Formula  System  Theory  Remark  Highest optical phonon frequency at Γ [cm^-1]
β-Bi2Ti4O11  +0.5% [010] uniaxial strain  PET-OMAD-S (machine-learned potential)  without LO-TO splitting  862